DFT results

Crystal  System  Functional  Remark  Result
substitutional Ag at the Ni site 3.8 Å below the Si-terminated NiSi₂(111) surface  -  rev-vdW-DF2  metastable, as a structure with a displaced host atom lies lower  height of Ag relative to the top atomic plane of the clean surface -3.69 Å; displacement Δr of Ag from its nominal lattice site 0.12 Å; Ag–Si NN distance 2.50 Å; Bader net atomic charge Q(Ag) -0.85 e; maximum host-atom displacement 0.31 Å
Ag in place of one Si atom 4.2 Å below the Si-terminated MnP-type RhSi(011) surface  axes b < a < c  rev-vdW-DF2  -  height of Ag relative to the top atomic plane of the clean surface -4.21 Å; displacement Δr of Ag from its nominal lattice site 0.08 Å; Ag–Rh NN distance 2.59 Å; Ag–Si NN distance 2.65 Å; Bader net atomic charge Q(Ag) -0.09 e; maximum host-atom displacement 0.26 Å
substitutional Ag at a lattice site 2.3 Å below the stepped Mo(321) surface  -  rev-vdW-DF2  -  height of Ag relative to the top atomic plane of the clean surface -2.36 Å; displacement Δr of Ag from its nominal lattice site 0.05 Å; Ag–Mo NN distance 2.76 Å; Bader net atomic charge Q(Ag) -0.51 e; maximum host-atom displacement 0.28 Å